Calculated properties

compound; space group; system; functional; result; experiment
triclinic manganese chromium oxide (MnCrO3); P-1, triclinic; -; r2SCAN+U; "E above hull 41 meV per atom; volumetric mass density 5.14 g/cm³"; -
monoclinic iron palladium phosphide (Fe3PdP8); P2/m, monoclinic; -; DFT-r2SCAN; "modulus of elasticity in shear 131 GPa; Young's modulus (Y) 312 GPa; negative ratio of transverse to axial strain 0.19; volumetric mass density 5.38 g/cm³; incompressibility K 162 GPa; Ranganathan–Ostoja-Starzewski anisotropy index 0.86"; -
Y6Te2Se; C2/m; -; r2SCAN+rVV10; "orbital-resolved DOS at E_F for Y 4d (eV⁻¹ per Y atom) 0.71; orbital-resolved DOS at E_F for Te 5s (eV⁻¹ per Te atom) 0.010; orbital-resolved DOS at E_F for Te 5p (eV⁻¹ per Te atom) 0.062; orbital-resolved DOS at E_F for Se 4p (eV⁻¹ per Se atom) 0.053"; -
zircon-type BNbO4; -; -; r2SCAN shifted to the HSE06 gap; "n(E ⊥ c) at 589 nm 2.27; refractive index along the c axis at 589 nm 2.34"; -
rhombohedral V3Cr3Ga2 intermetallic; R32, rhombohedral; -; DFT-r2SCAN; "V_zz at the V nucleus -2.10 ×10²¹ V/m²; vanadium electric field gradient (EFG) asymmetry parameter 0.28; V NQCC (absolute value) 2.64 MHz; highest-frequency V NQR line 0.562 MHz; V_zz at the Cr nucleus 1.31 ×10²¹ V/m²; chromium electric field gradient (EFG) asymmetry parameter 0.71"; -
Ca3Ir; Pnma; 193Ir Mössbauer spectrum; DFT-r2SCAN; Ir isomer shift relative to Ir metal 2.18 mm/s; -
orthorhombic nickel iridium oxide (NiIrO4); Cmmm, orthorhombic; -; r2SCAN+U; "Drude plasma frequency 1.15 eV; Fermi-surface rms average of v_F 1.47 ×10⁵ m/s; ρ·λ 62.7 ×10⁻¹⁶ Ω m²; plasma frequency along the direction where it is lowest 0.80 eV; maximum Drude plasma frequency 1.42 eV; ρλ along the most favorable axis 52.7 ×10⁻¹⁶ Ω m²"; -
orthorhombic potassium sodium magnesium hydride (KNaMgH4); Cmcm, orthorhombic; -; r2SCAN + spin-orbit coupling; "hole-band spin splitting 0.00 meV; k-linear spin-splitting coefficient of the valence band 0.00 eV Å; conduction-band spin splitting 0.00 meV; spin-splitting parameter α of the conduction band 0.00 eV Å"; -
PtAuSn4; P4/mmm; -; DFT-r2SCAN; "L* value 86; colour parameter a* 0.00; yellowness (b*) 11; colour coordinate C* (CIELAB) 11"; -
Fe12N5; P-31m; -; DFT-r2SCAN; "number of 3d electrons per iron atom in filled states 6.6; centre of gravity of the occupied Fe 3d states with respect to the Fermi energy -3.13 eV; number of 2p electrons per nitrogen atom in filled states 4.4; centre of gravity of the occupied N 2p states with respect to the Fermi energy -6.56 eV"; -
K2Ta4O11; R-3c; -; DFT-r2SCAN; "V_zz at the K nucleus 0.64 ×10²¹ V/m²; potassium electric field gradient (EFG) asymmetry parameter 0.00; K NQCC (absolute value) 0.931 MHz; highest-frequency K NQR line 0.465 MHz"; -
Tl2PbNi2O6; C2/m; -; r2SCAN+U; "V_zz at the Tl nucleus -14.0 ×10²¹ V/m²; thallium electric field gradient (EFG) asymmetry parameter 0.54; V_zz at the Pb nucleus 16.7 ×10²¹ V/m²; lead electric field gradient (EFG) asymmetry parameter 0.45; V_zz at the Ni nucleus 2.59 ×10²¹ V/m²; nickel electric field gradient (EFG) asymmetry parameter 0.13"; -
triclinic C6H20BGaO; P-1, triclinic; -; r2SCAN + spin-orbit coupling; "hole-band spin splitting 0.00 meV; k-linear spin-splitting coefficient of the valence band 0.00 eV Å; conduction-band spin splitting 0.00 meV; spin-splitting parameter α of the conduction band 0.00 eV Å"; -
hexagonal magnesium gallium antimonide (Mg14GaSb); P-6m2, hexagonal; 121Sb Mössbauer spectroscopy; DFT-r2SCAN; "isomeric shift of Sb referred to InSb -0.98 mm/s; Sb quadrupole interaction eQV_zz -3.53 mm/s; V_zz at the Sb nucleus 8.06 ×10²¹ V/m²; antimony electric field gradient (EFG) asymmetry parameter 0.00"; -
monoclinic lanthanum ruthenium boride (La2Ru3B5); C2, monoclinic; -; DFT-r2SCAN; maximum ρλ over the transport axes 59.6 ×10⁻¹⁶ Ω m²; -
Ba2AuS3; Immm; -; r2SCAN+rVV10; "400–700 nm absorption cross section per volume of a sphere in water in the small-particle limit 6.7 μm²/μm³; 700–1350 nm absorption cross section per volume of a sphere in water in the small-particle limit 12 μm²/μm³"; -
monoclinic platinum plutonium bromide (PtPuBr6); C2/m, monoclinic; -; r2SCAN+rVV10; net spin moment 0.00 μB/atom; -
orthorhombic strontium nickel arsenide (SrNi4As2); Cmmm, orthorhombic; -; DFT-r2SCAN; "magnetic polarization J 0.056 T; degree of spin polarisation at the Fermi energy -27 %"; -
Pb2TiO(AsO4)2; P21/c; -; DFT-r2SCAN; "number of 6s electrons per lead atom in filled states 1.9; VBM-referenced center of mass of the occupied Pb 6s partial DOS -4.99 eV; number of 6p electrons per lead atom in filled states 0.8; VBM-referenced center of mass of the occupied Pb 6p partial DOS -3.29 eV; number of 3d electrons per titanium atom in filled states 1.9; VBM-referenced center of mass of the occupied Ti 3d partial DOS -3.35 eV"; -
orthorhombic ordered SrMg0.5Zn0.5Au; Ibam, orthorhombic; -; DFT-r2SCAN; "Drude plasma frequency 4.27 eV; Fermi-surface rms average of v_F 5.40 ×10⁵ m/s; ρ·λ 16.3 ×10⁻¹⁶ Ω m²; plasma frequency along the direction where it is lowest 2.88 eV; maximum Drude plasma frequency 5.05 eV; ρλ along the most favorable axis 12.3 ×10⁻¹⁶ Ω m²"; -
orthorhombic Y11Pt4Zn9 intermetallic; Cmmm, orthorhombic; -; DFT-r2SCAN; "orbital-resolved DOS at E_F for Y 4d (eV⁻¹ per Y atom) 0.93; orbital-resolved DOS at E_F for Pt 5d (eV⁻¹ per Pt atom) 0.14; orbital-resolved DOS at E_F for Zn 3d (eV⁻¹ per Zn atom) 0.011"; -
hexagonal YNiIn intermetallic; P-62m, hexagonal; -; DFT-r2SCAN; "real dielectric function ε_1(633 nm) 2.5; optical dielectric constant (imaginary part, 633 nm) 18"; -
tetragonal MnPt2Au intermetallic; I4/mmm, tetragonal; -; DFT-r2SCAN; "real dielectric function ε_1(633 nm) 0.99; optical dielectric constant (imaginary part, 633 nm) 29"; -
triclinic AtHNa; P-1, triclinic; -; r2SCAN+rVV10 shifted to the HSE06 gap; "principal refractive index at 589 nm (11° from a) 1.87; index of refraction at 20° to the b-axis for a wavelength of 589 nm 1.87; refractive index at 9° from [001] at a wavelength of 589 nm 1.92"; -
tetragonal LuCu4Al8 intermetallic; I4/mmm, tetragonal; -; DFT-r2SCAN; "wavelength of the reflectance dip 660 nm; R at the reflectance dip 65 %"; -
CdMoF6; R-3; -; DFT-HSE06; maximum absolute local magnetic moment on Mo (atomic-sphere integration) 1.12 Bohr magnetons; -
hexagonal La2MgAl3 intermetallic; P63/mmc, hexagonal; -; DFT-r2SCAN; "reflectance (λ = 450 nm) 63 %; reflectance (λ = 550 nm) 65 %; reflectance (λ = 633 nm) 61 %; reflectance (λ = 650 nm) 61 %"; -
TiCrRhAl; F-43m; -; DFT-r2SCAN; "real dielectric function ε_1(633 nm) 12; optical dielectric constant (imaginary part, 633 nm) 29"; -
calcite-type aluminum orthoborate; R-3c, rhombohedral; -; DFT-r2SCAN; "V_zz at the Al nucleus -0.60 ×10²¹ V/m²; aluminum electric field gradient (EFG) asymmetry parameter 0.00; Al NQCC (absolute value) 2.14 MHz; highest-frequency Al NQR line 0.641 MHz; V_zz at the B nucleus 2.96 ×10²¹ V/m²; boron electric field gradient (EFG) asymmetry parameter 0.00"; -
Rb2MnS2; Ibam; -; r2SCAN+rVV10; "avg. Bader charge (Rb) 0.79 e; avg. Bader charge (Mn) 1.12 e; avg. Bader charge (S) -1.35 e"; -
cubic thallium antimonide (Tl7Sb2); Im-3m, cubic; -; r2SCAN+rVV10; "modulus of elasticity in shear 9.6 GPa; Young's modulus (Y) 26.1 GPa; negative ratio of transverse to axial strain 0.36; volumetric mass density 10.4 g/cm³; incompressibility K 32.1 GPa; Ranganathan–Ostoja-Starzewski anisotropy index 0.30"; density 10.67 g/cm³ (single crystal, X-ray diffraction)
triclinic francium cobalt fluoride (Fr3CoF6); P-1, triclinic; -; DFT-HSE06; calculated band gap 4.18 eV; -